ordered Hf0.625Zr0.375C (P3m1), neutral carbon vacancy (site 8 of 8), 48-atom cell
functional: r2SCAN
mean outward shift of the defect site's first shell of neighbours: 0.009 Å
largest shift of a host atom: 0.134 Å

Sn5Ge8Si (Cm), indium incorporated on the tin sublattice (site 2 of 5), 1 in 15
functional: HSE06
substitution energy: 0.4 eV

Na2BiSbO4 (C2), fluorine incorporated on the oxygen sublattice (3-fold site), 1 in 16
functional: r2SCAN
substitution energy: -0.5 eV

intermetallic TiPd, (100) slab, about 11 Å thick
functional: HSE06
density of states within about 0.2 eV of the Fermi level: 0.767 states/eV per atom

Fe7InC2 (iron indium carbide) (Fm-3m)
functional: PBEsol
elastic Debye temperature: 437.7 K

CaLaRh2 (P4/mmm), neutral La-on-Ca antisite, 32-atom cell
functional: PBEsol
density of states within about 0.4 eV of the Fermi level: 0.443 states/eV per atom

InAl7PAs7 (Cm), neutral indium-on-aluminum antisite (site 2 of 5), 32-atom cell
functional: HSE06
computed widest gap near the Fermi level: 1.865 eV
computed gap between filled and empty levels: 1.865 eV

TaNb4Ti2C7 (tantalum niobium titanium carbide) (R-3m), nitrogen incorporated on the carbon sublattice (next to 6 Ti), 14.3% N
functional: r2SCAN
density of states within about 0.4 eV of the Fermi level: 0.341 states/eV per atom

intermetallic Ir3ZnGa2(110) surface (P4/mmm), 6.4 Å film
functional: PBEsol
density of states within about 0.2 eV of the Fermi level: 0.637 states/eV per atom

V3WRu2 (Cmmm), (010) surface, 12.7 Å film
functional: PBEsol
density of states within about 0.2 eV of the Fermi level: 0.856 states/eV per atom

KHSe3(001) surface (P-1), 18.9 Å film
functional: HSEsol
ionization potential: 5.4 eV

BaMgLaRuO6 (I-4), cesium incorporated on the barium sublattice, 1 in 4
functional: PBEsol+DMFT
remark: not the ground state
largest lasting moment of a d shell in the paramagnet: 2.112 μB
largest instantaneous moment of a d shell: 2.502 μB